First-principles data

- RbAsTe2 [R3m, rhombohedral]: PBEsol+D3(BJ) directionally averaged hole effective mass (harmonic mean) 0.806 m₀
- Cd3ZnSe4 [R3m]: AM05 calculated E_g^dir 0.597 eV
- Hf2GeN4 [I-42d, tetragonal], -1.2% uniaxial strain along [001]: BEEF-vdW calculated E_g^dir 1.801 eV
- BeO [I4/m, tetragonal], +3% biaxial strain in the (001) plane: r²SCAN50 calculated E_gap 11.20 eV [expt.: unstrained BeO (P63mc): band gap = 10.5 eV (300 K, average over anisotropy)]